DFT results

r2SCAN meta-GGA run on Ba3Bi2O7 (I4/mmm) finished: calculated density = 7.37 g cm⁻³, formation energy ΔE_cp relative to the most competing phases = 21 meV/atom, atomisation energy per atom = 4.67 eV per atom, N(E_F) = 0.15 per eV per atom
r2SCAN+U run on TlAgRhMo2O3(PO4)3 (P21/m) finished: calculated density = 5.10 g cm⁻³, formation energy ΔE_cp relative to the most competing phases = 54 meV/atom
r2SCAN+rVV10 run on MgNi₄S₅ (I4/mmm) finished: V/N = 14.6 Å³/atom
r2SCAN meta-GGA run on Mn2TiSe4 (Cmmm) finished: formation energy from the elements = -1.04 eV per atom
r2SCAN meta-GGA run on YMo₂N₅ (Cmcm) finished: net magnetic moment μ = 0.00 μB/atom
r2SCAN meta-GGA run on Sc₂CrMoN₅ (P2₁/m) finished: V/N = 11.6 Å³/atom
r2SCAN meta-GGA run on GeSiO4 (P2/c) finished: V/N = 8.4 Å³/atom
r2SCAN meta-GGA run on VCu2Zn (P4/mmm) finished: calculated density = 8.00 g cm⁻³, formation energy ΔE_cp relative to the most competing phases = 40 meV/atom, atomisation energy per atom = 3.51 eV per atom, N(E_F) = 0.43 per eV per atom